{"formula": "(111) cubic HfRh3 surface", "sg": "Pm-3m", "case": "thickness t = 4.5 Å", "xc": "r2SCAN", "surface energy [J/m2]": 2.29}
{"formula": "(11-20) rhombohedral ordered PbS0.8Se0.2 surface", "sg": "R-3m", "case": "thickness t = 6.3 Å", "xc": "PBE", "remark": "doubtful: it includes the strain energy of another functional's geometry", "surface energy [J/m2]": 0.58}
{"formula": "TaNbN2", "sg": "Cmc21", "case": "(110) surface, 12.3 Å film", "xc": "vdW-DF-cx", "remark": "doubtful: it includes the strain energy of another functional's geometry", "surface energy [J/m2]": 3.43}
{"formula": "(010) Rh2O3(II)-type In2O3 surface", "case": "thickness t = 11.2 Å", "xc": "PBE", "surface energy [J/m2]": 1.24}
{"formula": "orthorhombic tridymite (O2Si)", "sg": "C222_1", "case": "(110) slab, thickness t = 4.3 Å", "xc": "PET-OMat-S (machine-learned potential)", "surface energy [J/m2]": 0.54, "lab value": "O2Si (phase not stated): mean surface energy = 0.3 J/m²"}
{"formula": "(11-20) rhombohedral Al5N2P3 surface", "sg": "R3m", "case": "thickness t = 3.6 Å", "xc": "PBEsol", "remark": "doubtful: it includes the strain energy of another functional's geometry", "surface energy [J/m2]": 0.54}
{"formula": "AgCuAl2", "sg": "P4mm", "case": "(110) surface, 6.0 Å film", "xc": "PBEsol", "remark": "doubtful: it includes the strain energy of another functional's geometry", "surface energy [J/m2]": 1.18}
{"formula": "(100) monoclinic Co3Ge4Pd surface", "sg": "C2/m", "case": "thickness t = 5.8 Å", "xc": "PBE", "surface energy [J/m2]": 1.74}